Calculated properties

DFT-r2SCAN predicts that regular zinc-oxygen bond near the interface of amorphous HfO₂ on amorphous InGaZn₄O₇ (1.9 Å into the amorphous InGaZn4O7 from interface 2, total charge 0, reaction: among the atoms of Zn-O + HF, a step that breaks Zn-O, Zn-F, O-Hf, Hf-O and O-H and forms Zn-F, O-Hf, O-H and Hf-O) (remark: one path at one site in one model; a more direct path may be much lower; may include a change elsewhere in the stack; an end point may not be fully relaxed; only H's modes are counted; not checked against measurements) has a zero-point correction to the forward barrier (with hydrogen) of -0.046 eV, a zero-point correction to the forward barrier (with deuterium) of -0.033 eV, a zero-point correction to the reverse barrier (with hydrogen) of -0.050 eV, a zero-point correction to the reverse barrier (with deuterium) of -0.036 eV, a zero-point correction to the reaction energy (with hydrogen) of 0.004 eV and a zero-point correction to the reaction energy (with deuterium) of 0.003 eV. transition-state theory on RPBE//r²SCAN+rVV10 predicts that the reaction PH3(g) + H* → PH2* + H2(g) (exchange with a surface group; the two bonds swap partners) at a surface Ge atom on hydrogen-covered germanium (110) surface (A = 1.36 nm² per surface cell) (remark: not checked against measurements) has a log10 of the rate of crossing the barrier in s⁻¹ (from the gas at 1 Torr, per free site, 300 °C) of -17.0, a log10 of the rate of crossing the barrier in s⁻¹ (from the gas at 1 Torr, per free site, 400 °C) of -14.0 and a log10 of the rate of crossing the barrier in s⁻¹ (from the gas at 1 Torr, per free site, 500 °C) of -11.7. DFT-r2SCAN predicts that an O atom (bonded to 2 In and 1 Ga; 2.88 Å from the defect) at an O vacancy (charge +2; the missing O was bonded to 2 In and 2 Ga; nearest metals In at 2.1 Å, Ga at 2.4 Å, Ga at 2.5 Å, In at 2.5 Å and Ga at 3.6 Å) in amorphous In-Ga oxide (In:Ga = 1:2) (remark: such values missed their lab check; a learned potential made the glass) has a quadrupole coupling C_Q of ¹⁷O of 5.30 MHz and a field-gradient asymmetry η of 0.37. HSE06-D3//r²SCAN+rVV10 predicts that HCHO adsorbed on hydroxylated m-HfO₂(1̄11), 2.3 terminal + 2.3 bridging OH nm⁻² (coverage 0.76 × 10¹⁴ cm⁻², molecular state) (remark: not checked against measurements; a bond of the surface opens) has an adsorption energy (negative if bound) of -1.52 eV. DFT-HSE06 predicts that interstitial Cl in BN [F-43m] (remark: this charge state isn't settled) has a distance from the Cl atom to its nearest neighbour, B (charge +2) of 1.62 Å. rev-vdW-DF2 predicts that Co(CH₂CHCH₂)(CO) on the mixed cobalt/silicon-terminated CoSi (100) surface has a net Bader charge on the adsorbate of -1.07 e, a work function change on adsorption (one adsorbate per 1.17 nm²) of -0.05 eV and a highest harmonic wavenumber of the adsorbate of 3095 cm-1. detailed balance with unit sticking on optB88-vdW//rev-vdW-DF2 predicts that SiH₂Cl₂/HfSi(210) (Si termination, lattice parameters b < c < a) (remark: the same calculation in rev-vdW-DF2 missed its lab check on binding energies) has a log10 of the desorption rate constant in s⁻¹ (200 °C) of -0.8, a log10 of the desorption rate constant in s⁻¹ (300 °C) of 2.2 and a log10 of the desorption rate constant in s⁻¹ (400 °C) of 4.3. harmonic transition-state theory on optB88-vdW//rev-vdW-DF2 predicts that NH₃(ad) + F(ad) → NH₂(ad) + HF(ad) on IrSi(011) (Si termination, b < a < c) (remark: the same calculation in rev-vdW-DF2 missed its lab check on barriers; no saddle was found on the path) has a log10 of the forward rate constant in s⁻¹ (200 °C, per site at unit coverages) of -2.5, a log10 of the forward rate constant in s⁻¹ (300 °C, per site at unit coverages) of 0.1 and a log10 of the forward rate constant in s⁻¹ (400 °C, per site at unit coverages) of 2.0.